Calculated properties

HSE06 (partly with r2SCAN force constants) + T-matrix and Boltzmann transport run on C [Fd-3m], interstitial Li, charge -1, no free-carrier scattering, 1e20 defects/cm³ (remark: the same calculation in r2SCAN missed its lab check on dopants that give free carriers; from a small supercell, whose images affect the defect strongly) finished: average inverse relaxation time for phonon-defect scattering at 4 THz = 0.21 ns⁻¹, average inverse relaxation time for phonon-defect scattering at 6 THz = 1.2 ns⁻¹, average inverse relaxation time for phonon-defect scattering at 8 THz = 4.5 ns⁻¹, average inverse relaxation time for phonon-defect scattering at 12 THz = 41 ns⁻¹, average inverse relaxation time for phonon-defect scattering at 16 THz = 150 ns⁻¹, average inverse relaxation time for phonon-defect scattering at 24 THz = 110 ns⁻¹
r2SCAN + T-matrix and Boltzmann transport run on zinc-blende AlP, P vacancy, charge state +1, free-carrier scattering neglected, defect concentration 1 × 10²⁰ cm⁻³ (remark: this method missed its lab check on dopants that give free carriers; the defect's scattering is probably a little low; a lower structure may have been missed; this charge state may not be the stable one; rough, as an atom is too loosely held to be harmonic) finished: average inverse relaxation time for phonon-defect scattering at 1 THz = 1.1 ns⁻¹, average inverse relaxation time for phonon-defect scattering at 1.5 THz = 12 ns⁻¹, average inverse relaxation time for phonon-defect scattering at 2 THz = 350 ns⁻¹, average inverse relaxation time for phonon-defect scattering at 3 THz = 58 ns⁻¹, average inverse relaxation time for phonon-defect scattering at 4 THz = 90 ns⁻¹, average inverse relaxation time for phonon-defect scattering at 6 THz = 130 ns⁻¹
PBEsol (partly with r2SCAN force constants) + T-matrix and Boltzmann transport run on 4H-SiC, F-on-C substitution, 4H polytype, hexagonal C site, charge state +1, F relaxed off-center, free-carrier scattering neglected, defect concentration 1×10²⁰ cm⁻³ (remark: the same calculation in r2SCAN missed its lab check on dopants that give free carriers; the defect's scattering is probably a little low; from a small supercell, whose images affect the defect strongly; rough, as an atom is too loosely held to be harmonic) finished: average inverse relaxation time for phonon-defect scattering at 2 THz = 2.7 ns⁻¹, average inverse relaxation time for phonon-defect scattering at 3 THz = 57 ns⁻¹, average inverse relaxation time for phonon-defect scattering at 4 THz = 290 ns⁻¹, average inverse relaxation time for phonon-defect scattering at 6 THz = 140 ns⁻¹, average inverse relaxation time for phonon-defect scattering at 8 THz = 100 ns⁻¹, average inverse relaxation time for phonon-defect scattering at 12 THz = 100 ns⁻¹
r2SCAN + T-matrix and Boltzmann transport run on wurtzite AlN [P63mc], Ni on Al's site, neutral, 3 unpaired electrons, 1e20 defects/cm³ (remark: this method missed its lab check; leaves out scattering by the defect's spin or reorientation) finished: average inverse relaxation time for phonon-defect scattering at 2 THz = 0.28 ns⁻¹, average inverse relaxation time for phonon-defect scattering at 3 THz = 2.0 ns⁻¹, average inverse relaxation time for phonon-defect scattering at 4 THz = 12 ns⁻¹, average inverse relaxation time for phonon-defect scattering at 6 THz = 200 ns⁻¹, average inverse relaxation time for phonon-defect scattering at 8 THz = 72 ns⁻¹, average inverse relaxation time for phonon-defect scattering at 12 THz = 77 ns⁻¹
r2SCAN + T-matrix and Boltzmann transport run on wurtzite BeO, B-on-Be substitution, off-centre B configuration, q = -1, n_def = 1 × 10^20 cm^-3, phonon–electron scattering omitted (remark: this method missed its lab check on dopants that give free carriers; the defect's scattering is probably a little low) finished: average inverse relaxation time for phonon-defect scattering at 3 THz = 7.0 ns⁻¹, average inverse relaxation time for phonon-defect scattering at 4 THz = 52 ns⁻¹, average inverse relaxation time for phonon-defect scattering at 6 THz = 130 ns⁻¹, average inverse relaxation time for phonon-defect scattering at 8 THz = 140 ns⁻¹, average inverse relaxation time for phonon-defect scattering at 12 THz = 150 ns⁻¹, average inverse relaxation time for phonon-defect scattering at 16 THz = 170 ns⁻¹
r2SCAN + T-matrix and Boltzmann transport run on β-Ga₂O₃ [C2/m, #12], Li interstitial defect, charge state +1, free-carrier scattering neglected, defect concentration 1 × 10²⁰ cm⁻³ (remark: this method missed its lab check on dopants that give free carriers; the defect's scattering is probably a little low) finished: average inverse relaxation time for phonon-defect scattering at 1.5 THz = 1.3 ns⁻¹, average inverse relaxation time for phonon-defect scattering at 2 THz = 9.3 ns⁻¹, average inverse relaxation time for phonon-defect scattering at 3 THz = 49 ns⁻¹, average inverse relaxation time for phonon-defect scattering at 4 THz = 58 ns⁻¹, average inverse relaxation time for phonon-defect scattering at 6 THz = 69 ns⁻¹
r2SCAN + T-matrix and Boltzmann transport run on rock-salt MgO, Ni-on-Mg substitution, charge q = 0, 2S = 2, n_def = 1×10²⁰ cm⁻³ (remark: this method missed its lab check; leaves out scattering by the defect's spin or reorientation) finished: average inverse relaxation time for phonon-defect scattering at 2 THz = 0.22 ns⁻¹, average inverse relaxation time for phonon-defect scattering at 3 THz = 1.4 ns⁻¹, average inverse relaxation time for phonon-defect scattering at 4 THz = 6.7 ns⁻¹, average inverse relaxation time for phonon-defect scattering at 6 THz = 110 ns⁻¹, average inverse relaxation time for phonon-defect scattering at 8 THz = 46 ns⁻¹, average inverse relaxation time for phonon-defect scattering at 12 THz = 26 ns⁻¹
HSE06 (partly with r2SCAN force constants) + T-matrix and Boltzmann transport run on ZnInGaO₄ [R3m, #160], Ca-on-In substitution, ordered structure, -1 charge state, defect concentration 1×10²⁰ cm⁻³, electron-phonon scattering neglected (remark: the same calculation in r2SCAN missed its lab check on dopants that give free carriers; the defect's scattering is probably a little low; the real, disordered material conducts heat much less well) finished: average inverse relaxation time for phonon-defect scattering at 0.5 THz = 0.0099 ns⁻¹, average inverse relaxation time for phonon-defect scattering at 1 THz = 0.14 ns⁻¹, average inverse relaxation time for phonon-defect scattering at 1.5 THz = 0.69 ns⁻¹, average inverse relaxation time for phonon-defect scattering at 2 THz = 1.9 ns⁻¹, average inverse relaxation time for phonon-defect scattering at 3 THz = 30 ns⁻¹, average inverse relaxation time for phonon-defect scattering at 4 THz = 21 ns⁻¹
HSE06 (partly with r2SCAN force constants) + T-matrix and Boltzmann transport run on diamond cubic Si [Fd3̄m, #227], substitutional Al, charge state -1, free-carrier scattering neglected, defect concentration 1 × 10²⁰ cm⁻³ (remark: the same calculation in r2SCAN missed its lab check on dopants that give free carriers) finished: average inverse relaxation time for phonon-defect scattering at 1 THz = 0.019 ns⁻¹, average inverse relaxation time for phonon-defect scattering at 1.5 THz = 0.10 ns⁻¹, average inverse relaxation time for phonon-defect scattering at 2 THz = 0.35 ns⁻¹, average inverse relaxation time for phonon-defect scattering at 3 THz = 3.6 ns⁻¹, average inverse relaxation time for phonon-defect scattering at 4 THz = 46 ns⁻¹, average inverse relaxation time for phonon-defect scattering at 6 THz = 36 ns⁻¹
PBEsol (partly with r2SCAN force constants) + T-matrix and Boltzmann transport run on zinc-blende AlAs [F4̄3m, #216], H-on-As substitution, neutral, off-site H, vacancy–interstitial-like, defect concentration 1×10²⁰ cm⁻³ (remark: the same calculation in r2SCAN missed its lab check) finished: average inverse relaxation time for phonon-defect scattering at 0.5 THz = 0.12 ns⁻¹, average inverse relaxation time for phonon-defect scattering at 1 THz = 2.6 ns⁻¹, average inverse relaxation time for phonon-defect scattering at 1.5 THz = 34 ns⁻¹, average inverse relaxation time for phonon-defect scattering at 2 THz = 72 ns⁻¹, average inverse relaxation time for phonon-defect scattering at 3 THz = 100 ns⁻¹, average inverse relaxation time for phonon-defect scattering at 4 THz = 89 ns⁻¹
r2SCAN + T-matrix and Boltzmann transport run on alpha-Al₂O₃, Rh-on-Al substitution, charge q = 0, n_def = 1×10²⁰ cm⁻³ (remark: this method missed its lab check) finished: average inverse relaxation time for phonon-defect scattering at 2 THz = 0.82 ns⁻¹, average inverse relaxation time for phonon-defect scattering at 3 THz = 5.0 ns⁻¹, average inverse relaxation time for phonon-defect scattering at 4 THz = 21 ns⁻¹, average inverse relaxation time for phonon-defect scattering at 6 THz = 150 ns⁻¹, average inverse relaxation time for phonon-defect scattering at 8 THz = 110 ns⁻¹, average inverse relaxation time for phonon-defect scattering at 12 THz = 95 ns⁻¹
HSE06 (partly with r2SCAN force constants) + T-matrix and Boltzmann transport run on zinc-blende BP [F-43m], Ge on P's site, charge -1, no free-carrier scattering, 1e20 defects/cm³ (remark: the same calculation in r2SCAN missed its lab check on dopants that give free carriers) finished: average inverse relaxation time for phonon-defect scattering at 1.5 THz = 0.070 ns⁻¹, average inverse relaxation time for phonon-defect scattering at 2 THz = 0.25 ns⁻¹, average inverse relaxation time for phonon-defect scattering at 3 THz = 1.8 ns⁻¹, average inverse relaxation time for phonon-defect scattering at 4 THz = 11 ns⁻¹, average inverse relaxation time for phonon-defect scattering at 6 THz = 230 ns⁻¹, average inverse relaxation time for phonon-defect scattering at 8 THz = 91 ns⁻¹
r2SCAN + T-matrix and Boltzmann transport run on cubic BAs [F4̄3m, #216], O interstitial defect, charge q = 0, n_def = 1×10²⁰ cm⁻³ (remark: this method missed its lab check; rough, as an atom is too loosely held to be harmonic) finished: average inverse relaxation time for phonon-defect scattering at 1.5 THz = 14 ns⁻¹, average inverse relaxation time for phonon-defect scattering at 2 THz = 0.65 ns⁻¹, average inverse relaxation time for phonon-defect scattering at 3 THz = 2.4 ns⁻¹, average inverse relaxation time for phonon-defect scattering at 4 THz = 21 ns⁻¹, average inverse relaxation time for phonon-defect scattering at 6 THz = 41 ns⁻¹, average inverse relaxation time for phonon-defect scattering at 8 THz = 36 ns⁻¹
r2SCAN + T-matrix and Boltzmann transport run on β-Si₃N₄ [P6₃/m, #176], Zn-on-Si substitution, charge state -2, free-carrier scattering neglected, defect concentration 1 × 10²⁰ cm⁻³ (remark: this method missed its lab check on dopants that give free carriers; the defect's scattering is probably a little low; this method makes the pure crystal's conductivity far too high) finished: average inverse relaxation time for phonon-defect scattering at 2 THz = 1.3 ns⁻¹, average inverse relaxation time for phonon-defect scattering at 3 THz = 27 ns⁻¹, average inverse relaxation time for phonon-defect scattering at 4 THz = 130 ns⁻¹, average inverse relaxation time for phonon-defect scattering at 6 THz = 160 ns⁻¹, average inverse relaxation time for phonon-defect scattering at 8 THz = 170 ns⁻¹, average inverse relaxation time for phonon-defect scattering at 12 THz = 140 ns⁻¹
HSE06 (partly with r2SCAN force constants) + T-matrix and Boltzmann transport run on zinc-blende GaAs [F4̄3m, #216], Al interstitial defect, charge state +1, free-carrier scattering neglected, defect concentration 1 × 10²⁰ cm⁻³ (remark: the same calculation in r2SCAN missed its lab check on dopants that give free carriers; the defect's scattering is probably a little low) finished: average inverse relaxation time for phonon-defect scattering at 0.5 THz = 0.036 ns⁻¹, average inverse relaxation time for phonon-defect scattering at 1 THz = 0.84 ns⁻¹, average inverse relaxation time for phonon-defect scattering at 1.5 THz = 17 ns⁻¹, average inverse relaxation time for phonon-defect scattering at 2 THz = 88 ns⁻¹, average inverse relaxation time for phonon-defect scattering at 3 THz = 67 ns⁻¹, average inverse relaxation time for phonon-defect scattering at 4 THz = 100 ns⁻¹
r2SCAN + T-matrix and Boltzmann transport run on BN [F-43m], Co on B's site, charge -1, 3 unpaired electrons, no free-carrier scattering, 1e20 defects/cm³ (remark: this method missed its lab check on dopants that give free carriers; the defect's scattering is probably a little low; leaves out scattering by the defect's spin or reorientation) finished: average inverse relaxation time for phonon-defect scattering at 3 THz = 0.58 ns⁻¹, average inverse relaxation time for phonon-defect scattering at 4 THz = 2.6 ns⁻¹, average inverse relaxation time for phonon-defect scattering at 6 THz = 76 ns⁻¹, average inverse relaxation time for phonon-defect scattering at 8 THz = 400 ns⁻¹, average inverse relaxation time for phonon-defect scattering at 12 THz = 75 ns⁻¹, average inverse relaxation time for phonon-defect scattering at 16 THz = 110 ns⁻¹